Simulation summary

* c-boron nitride, Ti_B, charge -1, spin 1, about Td symmetry, nucleus: B with 4 N at 1.56 to 1.57 Å, 3.61 Å from the atom with the most spin, mean of 6 alike: hybrid DFT (HSE06) (remark: in a test radical the isotropic part was over 25% off the all-electron value) principal ¹¹B hyperfine value (smallest in size) -0.42 MHz, principal ¹¹B hyperfine value (middle in size) -0.44 MHz, principal ¹¹B hyperfine value (largest in size) 1.23 MHz, core-polarization part of the isotropic ¹¹B hyperfine coupling 0.01 MHz
* wurtzite gallium(III) nitride (P63mc, no. 186), B_Ga-Be_i, charge +1, spin 1/2, about Cs symmetry, nucleus: B with 3 N at 1.51 to 1.65 Å and 1 Be at 1.89 Å, part of the defect and with the most spin: hybrid DFT (HSE06) (remark: this charge is never the stable one; in a test radical the isotropic part was over 25% off the all-electron value) principal ¹¹B hyperfine value (smallest in size) 204 MHz, principal ¹¹B hyperfine value (middle in size) 205 MHz, principal ¹¹B hyperfine value (largest in size) 305 MHz, core-polarization part of the isotropic ¹¹B hyperfine coupling -41.1 MHz